crystal  case  functional  remark  segregation energy referenced to the identical defect in bulk MoSi₂ (negative values favor segregation) [eV]
diffusion of the Si vacancy along the coincidence interface of tetragonal MoSi2(110) with Ti-terminated TiN(111)  matched at 4:9 surface cells, rotated by 0.1°, TiN strained by 0.9% and 0.6%  r²SCAN  this method missed its lab check; an idealized interface  -1.02
diffusion of the pair of substitutional Ta and a vacancy on Si sites along the (211) twin boundary in C11b MoSi2  -  r²SCAN  not checked against measurements; may be too low, as the bulk's cell is small  -3.00
diffusion of the Si vacancy along the coincidence interface of tetragonal MoSi2(110) with N-terminated wurtzite AlN(000-1)  matched at 4:9 surface cells, rotated by 0.1°, AlN strained by -2.8% and -3.1%  r²SCAN  this method missed its lab check; an idealized interface  -1.00
diffusion of the Si self-interstitial along the coincidence interface of tetragonal MoSi2(110) with two sheets of graphene  matched at 4:13 surface cells, rotated by 13.9°, graphene strained by 2.1% and 1.8%  rev-vdW-DF2  the same calculation in r2SCAN missed its lab check; an idealized interface  -4.01